DFT results

gas-phase dissociation HfMeCl → HfMe + Cl by ωB97M-V//ωB97X-D3(BJ) (remark: not checked against measurements) => ΔE_diss(0 K) 5.18 eV
dissociation of ZnH(SH) into Zn(SH) and H in the gas phase by B2GP-PLYP-D3(BJ)//ωB97X-D3(BJ) (remark: not checked against measurements) => ΔE_diss(0 K) 3.23 eV